Simulation summary

Formula	System	Theory	Remark	Result
polar orthorhombic (Pca21) ZrO2 with Ta on 3.12% of the cation sites and N on 1.56% of the anion sites	stress-free, one quasi-random Zr31TaO63N cell	r2SCAN meta-GGA	not checked against measurements	computed bandgap (counting any defect levels) 3.94 eV
oxygen vacancy in amorphous indium–gallium–zinc oxide (In:Ga:Zn atomic ratio 5:1:3)	number of atoms: 168, sample index: 5	HISS + transition-state theory with r2SCAN prefactors	a learned potential made the glass; not checked against measurements	log₁₀ D_q (cm² s⁻¹), q = +2, at 100 °C -20.0; log₁₀ D_q (cm² s⁻¹), q = +2, at 200 °C -16.4; log₁₀ D_q (cm² s⁻¹), q = +2, at 300 °C -13.9; log₁₀ D_q (cm² s⁻¹), q = +2, at 400 °C -12.2